We ran r2SCAN+rVV10 on BaHfCl6 [R-3] and found that its E_form is -2.47 eV per atom.
We ran r2SCAN+rVV10 on CdPo [Fm-3m] and found that its calculated band gap E_g is 0.00 eV.
When K3Pd6B2 [R-3m] is calculated with r2SCAN, the spin polarization P of the electric current (P < 0 for minority spin) is 0.0 %, the smallest unscreened plasma frequency for any polarisation direction is 2.33 eV, the maximum directional plasma frequency ω_p,max is 3.55 eV, the ρ_0λ is 31.9 10⁻¹⁶ Ω m², the product of bulk resistivity and mean free path along the most favourable axis is 26.8 10⁻¹⁶ Ω m² and the highest ρλ among the transport axes is 51.7 10⁻¹⁶ Ω m².
We ran phonons alone in PBEsol, at 300 K on LaRuGe3 [I4mm] and found that its electron mean free path λ (300 K) is 7.8 nm.
We ran HSE06 on LaAcO3 [P3m1] and found that its E_form is -3.45 eV per atom.
When InTh2N2 [I4/mmm] is calculated with PBE, the mean atomic volume is 23.2 Å³/atom.
When o-silicon diphosphide [Pbam] is calculated with r2SCAN, the density ρ is 2.26 g/cm^3 and the crystal binding energy relative to isolated atoms is 3.97 eV per atom.
We ran r2SCAN+rVV10 on Sr2Ga2Se [R-3m] and found that its total magnetic moment per atom is 0.00 Bohr magnetons per atom.